La2PdPt (Amm2, #38) was studied in DFT (r2SCAN), where its 44 component of the elastic stiffness tensor in Voigt notation equals 15.9 GPa, its 55 component of the elastic stiffness tensor in Voigt notation equals 31.7 GPa and its 66 component of the elastic stiffness tensor in Voigt notation equals 24.9 GPa.
Within DFT (r2SCAN), RbAc(SeO3)2 (Cc, #9) is found to have a Se–O nearest-neighbor distance of 1.69 angstrom, an Ac–O nearest-neighbor distance of 2.55 angstrom and a Rb–O nearest-neighbor distance of 2.84 angstrom.
Within DFT (r2SCAN), Pd3CuGe2 (Ibam, #72) is found to have a mean Bader charge on palladium atoms of -0.24 e, a mean Bader charge on copper atoms of 0.14 e and a mean Bader charge on germanium atoms of 0.30 e.
Within r²SCAN+rVV10, Tl2OsCl6 (C2/m, #12) is found to have a computed lowest direct bandgap of 0.41 eV and a computed band gap including spin-orbit coupling of 0.17 eV.
Within DFT (r2SCAN), β-Zr2N2S is found to have a shear modulus G of 77.4 GPa, a Young's modulus (Y) of 202 GPa, a Poisson ratio (ν) of 0.30, a crystal density of 5.52 g cm⁻³, a bulk modulus B of 170 GPa and an AU of 0.12.
Ce4ThO9 (I-4) was studied in r²SCAN+U, where its electronic DOS at the Fermi energy equals 1.33 per eV per atom.
Within DFT (r2SCAN), Ti3TaMo8 (Immm, #71) is found to have an electronic DOS at the Fermi energy of 0.63 per eV per atom.
Rh3Si (Pnma, #62) was studied in DFT (r2SCAN), where its mean Bader charge on rhodium atoms equals -0.36 e and its mean Bader charge on silicon atoms equals 1.07 e.
Er6Mn23 (Fm-3m) was studied in DFT (r2SCAN), where its magnetic moment at the erbium sites with 4f moments omitted equals 0.13 Bohr magnetons.
Ag3ZnAl2 (Pmmn, #59) was studied in DFT (r2SCAN), where its imaginary part of the interband dielectric function at 0.5 eV equals 66, its imaginary part of the interband dielectric function at 0.75 eV equals 39, its imaginary part of the interband dielectric function at 1 eV equals 25, its imaginary part of the interband dielectric function at 1.25 eV equals 24, its imaginary part of the interband dielectric function at 1.5 eV equals 23 and its imaginary part of the interband dielectric function at 2 eV equals 27.
Within DFT (r2SCAN), V4ZnGaC2 (P-6m2, #187) (remark: metallic, and in good metals electrons carry most of the heat) is found to have an electronic thermal conductivity LσT at room temperature (Wiedemann–Franz) of 18 W/(m K), a K/G of 1.46, a longitudinal sound velocity of 7.34 km s⁻¹, a S-wave velocity VS of 4.39 km s⁻¹, an average sound speed v_avg of 4.86 km s⁻¹, a Debye temperature of 635 K and an amorphous limit of the lattice thermal conductivity of 1.7 W/(m K).
LuRhZn4 (F-43m, #216) was studied in DFT (r2SCAN), where its computed lowest direct bandgap equals 0.87 eV.
La2PtGe2 (C2/m, #12) was studied in DFT (r2SCAN), where its mean atoms-in-molecules (AIM) basin volume for La equals 23.2 Å3, its mean atoms-in-molecules (AIM) basin volume for Pt equals 26.8 Å3 and its mean atoms-in-molecules (AIM) basin volume for Ge equals 25.1 Å3.
Within r²SCAN+rVV10, Cs3LaAc2S6 (C2/m) is found to have a shear modulus G of 21.3 GPa, a Young's modulus (Y) of 54.1 GPa, a Poisson ratio (ν) of 0.27, a crystal density of 4.84 g cm⁻³, a bulk modulus B of 39.4 GPa and an AU of 0.64.
Within DFT (r2SCAN), La2Pt8As (Amm2, #38) is found to have a reflectance at 450 nm of 53 %, a reflectance at 550 nm of 57 %, a reflectance at 633 nm of 60 % and a reflectance at 650 nm of 60 %.
Within DFT (r2SCAN), SrNiGe2 (R-3m, #166) is found to have an imaginary part of the interband dielectric function at 0.5 eV of 16, an imaginary part of the interband dielectric function at 0.75 eV of 19, an imaginary part of the interband dielectric function at 1 eV of 13, an imaginary part of the interband dielectric function at 1.25 eV of 13, an imaginary part of the interband dielectric function at 1.5 eV of 16 and an imaginary part of the interband dielectric function at 2 eV of 11.